Simulation summary

2-manganese tetraphosphide; r²SCAN with HSE06 band edges; Fermi-level limit for hole doping measured upward from the top of the valence band -0.86 eV; depth of the n-type pinning level below EC -0.42 eV
lanthanum gallium nitride La₂GaN₃ [C2/c, #15]; r²SCAN with HSE06 band edges; Fermi-level limit for hole doping measured upward from the top of the valence band 0.94 eV
Zr2ON2 [P1]; r²SCAN with HSE06 band edges; Fermi-level limit for hole doping measured upward from the top of the valence band 2.21 eV; depth of the n-type pinning level below EC 0.38 eV
cadmium zinc selenide CdZnSe₂ [P3m1, #156]; r²SCAN+rVV10 with HSE06 band edges; Fermi-level limit for hole doping measured upward from the top of the valence band -0.39 eV; depth of the n-type pinning level below EC -0.44 eV
Bi2WO4(TeO3)2 [C2/c]; r²SCAN+rVV10 with HSE06 band edges; Fermi-level limit for hole doping measured upward from the top of the valence band 1.17 eV; depth of the n-type pinning level below EC 1.21 eV
hafnium tin oxide HfSnO₄ [Cmmm, #65]; r²SCAN with HSE06 band edges; Fermi-level limit for hole doping measured upward from the top of the valence band 0.64 eV; depth of the n-type pinning level below EC -0.37 eV
GeP2 [Pbam]; r²SCAN+rVV10 with HSE06 band edges; Fermi-level limit for hole doping measured upward from the top of the valence band 0.42 eV; depth of the n-type pinning level below EC 0.34 eV
tetracalcium trialuminate [I4̄3m, #217]; r²SCAN with HSE06 band edges (remark: only lower bounds); Fermi-level limit for hole doping measured upward from the top of the valence band 1.07 eV; depth of the n-type pinning level below EC -0.97 eV